Calculated properties

Within r2SCAN, against HSE06's band edges, P on S's site in AgCd2GaS4 (Pmn21) is found to have an ionisation energy of the defect's deepest level with respect to the closer band edge of 1.03 eV, an acceptor level above the VBM of 1.19 eV, a classical carrier capture barrier ΔEb of 0.55 eV and a peak position of the acceptor luminescence band of 0.76 eV.
Within r2SCAN for the defects, against the other code's G0W0 band edges, Zn2Mo3O8 (P63mc) is found to have a p-type doping limit above the G0W0 VBM of 0.82 eV and an n-type doping limit below the G0W0 CBM of -0.29 eV.